Simulation summary

amorphous SiO2 with 4.1 OH per 100 Å² of surface, reaction O-H* + SiH(NMe2)3 → O-SiH(NMe2)2* + HNMe2 (SiH(NMe2)3 = tris(dimethylamino)silane) at a full inhibitor layer of (dimethylamino)trimethylsilane (bound by SiMe3(NMe2) + H* → SiC3H9* + C2H7N; 2.8 per nm²), slab cell with a surface area of 1.45 nm²
functional: r²SCAN+rVV10
remark: not checked against measurements; a higher saddle may lie on the way; an unconfirmed saddle; one patch of a glass that a learned potential made; the slab has a lower form
transition-state level, with the zero of energy at the separated reactants: 1.52 eV
surface reaction barrier starting from the adsorbed state: 2.14 eV
inhibitor-induced shift in transition-state energy (inhibited minus uninhibited surface, each at its best site): 2.17 eV